Computed values

[GGA-PBEsol] YCoSi in P4/nmm: lattice constant a = 3.899 Å, lattice constant c = 6.651 Å, density = 5.780 g/cm³, mean distance to the nearest neighbour = 2.504 Å
[r²SCAN] ordered Si₂.₅Ge₁.₅C in R3m, no. 160, 4 GPa: lattice constant a = 3.526 Å, lattice constant c = 44.48 Å, density = 3.978 g/cm³, mean distance to the nearest neighbour = 2.083 Å
[r²SCAN] NaAgLiSb in P6₃mc, no. 186, biaxially strained by +0.5% in the (0001) plane: lattice constant a = 4.832 Å, lattice constant c = 8.779 Å, density = 4.857 g/cm³, mean distance to the nearest neighbour = 2.870 Å, shortest distance from Na to its first shell of neighbours = 2.900 Å, longest distance from Na to its first shell of neighbours = 3.698 Å
[r²SCAN] Sc₂C in P-3m1, no. 164, biaxially strained by -1% in the (0001) plane: lattice constant a = 3.290 Å, lattice constant c = 5.671 Å, density = 3.184 g/cm³, mean distance to the nearest neighbour = 2.267 Å, shortest distance from C to its first shell of neighbours = 2.267 Å, longest distance from C to its first shell of neighbours = 2.267 Å